Computed values

[r2SCAN] AgO (silver monoxide) (I4_1/a, No. 88): magnetization M = 0.00 μB per atom
[r²SCAN+rVV10] Na2SnO3 (sodium metastannate) (C2/m, No. 12): magnetization M = 0.00 μB per atom
[r2SCAN] Li5BeZnGe2 (P3m1): magnetization M = 0.00 μB per atom
[HSEsol] Cs3Se2Cl (P-62m, No. 189): magnetization M = 0.00 μB per atom
[r²SCAN+rVV10] Cs2SiI6 (Fm-3m): magnetization M = 0.00 μB per atom
[r2SCAN] Co2ZrGe (P6_3/mmc, No. 194): magnetization M = 0.00 μB per atom
[r²SCAN+rVV10] Tl3PbNbO5 (Cm): magnetization M = 0.00 μB per atom
[r2SCAN] Y2AuZn2Sn (P3m1, No. 156): magnetization M = 0.00 μB per atom
[r²SCAN+rVV10] MnFeTe2 (Pna21): magnetization M = 0.25 μB per atom
[r2SCAN] Ti2Fe4Zn (P6/mmm, No. 191): magnetization M = 0.91 μB per atom
[PBE] La4O5Se (P-3m1, No. 164): magnetization M = 0.00 μB per atom
[r²SCAN+U] LaCrMoO6 (C2/c, No. 15): magnetization M = 0.00 μB per atom
[r2SCAN] Li2ZnSiS4 (Pc, No. 7): magnetization M = 0.00 μB per atom
[HSEsol] KSnSb (P6_3mc, No. 186): magnetization M = 0.00 μB per atom
[r2SCAN] Cs2Ba2U2O9 (P-3m1, No. 164): magnetization M = 0.00 μB per atom
[r²SCAN+rVV10] ReI2Cl2 (Fdd2, No. 43): magnetization M = 0.00 μB per atom